{"compound": "PtAg₅", "space_group": "P-62m", "system": "(10-10) face, 17.0-Å-thick slab", "method": "DFT-PBEsol", "theoretical band gap [eV]": 0.00}
{"compound": "CoSeS", "space_group": "P213", "system": "(001) surface, 11.1 Å film", "method": "vdW-DF-cx", "density of states within about 0.2 eV of the Fermi level [states/eV per atom]": 0.624}
{"compound": "La3SbO7", "space_group": "Cmcm", "system": "neutral La vacancy (7-fold site), 44-atom cell", "method": "DFT-PBEsol", "theoretical widest gap near the Fermi level [eV]": 2.908, "theoretical gap between filled and empty levels [eV]": 0.000}
{"compound": "YAgW₂O₈", "space_group": "C2/m", "system": "neutral missing O atom (site 4 of 5), 24 atoms/cell", "method": "DFT-PBEsol", "net spin moment of the cell [μB]": 2, "largest spin moment on one atom [μB]": 0.507}
{"compound": "BaV2CoO8", "space_group": "P-3", "system": "(10-10) surface, 4.5 Å film", "method": "DFT (LDA)", "remark": "doubtful: it includes the strain energy of another functional's geometry", "surface energy [J/m2]": 0.58}
{"compound": "PbCdI₄", "space_group": "C2/m", "system": "two-dimensional structure, 2-layer", "method": "HSE06+D3", "electron affinity [eV]": 3.63}
{"compound": "Hf2MnRh", "space_group": "P4/mmm", "system": "neutral Mn-on-Rh antisite, 32-atom cell", "method": "DFT-PBEsol", "density of states within about 0.4 eV of the Fermi level [states/eV per atom]": 0.691}
{"compound": "Ti₃Al₇", "space_group": "P-1", "method": "OFR2", "density of states within about 0.4 eV of the Fermi level [states/eV per atom]": 0.461}